Simulation summary

PBEsol on HSE06 geometries predicts that a C<sub>i</sub> center in wurtzite AlN (charge 0, spin 1, about Cs symmetry, nucleus: Al with 4 N at 1.87 to 1.90 Å, 4.59 Å from the atom with the most spin, mean of 2 alike) (remark: the ground state is unsure; the isotropic part lacks core polarization) has a ²⁷Al isotropic hyperfine coupling constant of 6.76 MHz and a b(²⁷Al) = (A<sub>∥</sub> − A<sub>iso</sub>)/2 of 0.51 MHz.